First-principles data

formula; case; method; remark; log10 of the rate of crossing the barrier in s⁻¹ (from the gas at 1 Torr, per free site, 200 °C); log10 of the rate of crossing the barrier in s⁻¹ (from the gas at 1 Torr, per free site, 300 °C); log10 of the rate of crossing the barrier in s⁻¹ (from the gas at 1 Torr, per free site, 400 °C); log10 of the rate constant of crossing the barrier in s⁻¹ (from the adsorbed state, 100 °C); log10 of the rate constant of crossing the barrier in s⁻¹ (from the adsorbed state, 200 °C)
hydroxylated (101) surface of α-cristobalite SiO2, 4.9 OH nm⁻², all single silanols; "reaction O-Fe(iPr-amd)* + H2S → O-Fe(SH)* + HiPr-amd (co-reactant's ligand exchange; following O-H* + Fe(iPr-amd)2 → O-Fe(iPr-amd)* + HiPr-amd; the grafted Fe is bonded to one O and one OH of the surface; iPr-amd = N,N'-diisopropylacetamidinato), 1.63 nm² cell"; transition-state theory on RPBE//r2SCAN+rVV10; r2SCAN+rVV10 missed its lab check on barriers; 1.4; 1.6; 1.7; 9.8; 10.3